{"compound": "cubic perovskite calcium stannate", "method": "DFT-PBE", "calculated smallest direct gap [eV]": 2.470}
{"compound": "Cs2LiSbI6", "space_group": "Fm-3m", "method": "DFT (r2SCAN)", "calculated smallest direct gap [eV]": 2.421}
{"compound": "ordered GeS1.5Se0.5", "system": "two-dimensional structure", "method": "HSE06@PBE", "calculated smallest direct gap [eV]": 1.007}
{"compound": "MnTe", "space_group": "P63/mmc", "system": "+2% biaxial strain in the (0001) plane, other dimensions held", "method": "DFT (r2SCAN)", "calculated smallest direct gap [eV]": 0.933, "lab value": "unstrained MnTe (NiAs type, P63/mmc): smallest direct gap = 1.3 eV (approximate)"}